Formula	Symmetry	Functional	Imaginary part of the interband dielectric function at 0.5 eV	Imaginary part of the interband dielectric function at 0.75 eV	Imaginary part of the interband dielectric function at 1 eV	Imaginary part of the interband dielectric function at 1.25 eV	Imaginary part of the interband dielectric function at 1.5 eV	Imaginary part of the interband dielectric function at 2 eV
Ba₄Pd₃Ag	No. 25	r2SCAN meta-GGA	18	14	18	18	15	12